α-cristobalite SiO2(101) slab bearing 4.9 single silanols (≡Si-OH) per square nanometer of surface, band of the symmetric C-H stretch of CH3 bonded to N (2 modes per cell) at the reacting site before the step O-Hf(C5H5)(NMe2)(OH)* + H2O → O-Hf(C5H5)(OH)2* + HNMe2 (earlier: HfCp(NMe2)3 binds at O-H and loses NMe2 as HNMe2, then H2O replaces the grafted group's NMe2 with OH, releasing HNMe2), A_cell = 1.6 nm² / r2SCAN+rVV10 (remark: such values missed their lab check in r2SCAN+rVV10) / harmonic wave number of the lowest-energy mode in the band 2943 1/cm / ω_harm (highest mode of the band) 2949 1/cm